A Zn atom (bonded to 4 O at 1.91 to 2.00 Å) in amorphous In-Ga-Zn-O (In:Ga:Zn = 1:1:4) (undefected host, quenched structure no. 1) was studied in HSE06 on r²SCAN geometries (remark: such values missed their lab check; a learned potential made the glass), where its ⁶⁷Zn quadrupole coupling C_Q (eQV_zz/h) equals -14.4 MHz.